{"compound": "intermetallic W2Mo3", "space_group": "C2/m", "system": "(100)-oriented surface, t_film = 12.8 Å", "method": "PET-MAD-S 1.6 (machine-learned potential)", "surface energy [J/m2]": 3.28}
{"compound": "zinc silicon nitride (ZnSiN2)", "space_group": "R-3m", "method": "MACE-MPA-0 (machine-learned potential)", "remark": "without LO-TO splitting", "highest zone-center phonon frequency [cm-1]": 665}
{"compound": "bismuth vanadium carbide BiVC2", "space_group": "P3m1", "system": "2D sheet, 1L", "method": "vdW-DF-cx", "remark": "doubtful: it includes the strain energy of another functional's geometry", "formation energy [eV/atom]": 0.86}
{"compound": "MoOS", "space_group": "F-43m", "system": "(110)-oriented surface, t_film = 7.8 Å", "method": "PBE", "largest spin moment on one atom [μB]": 0.908}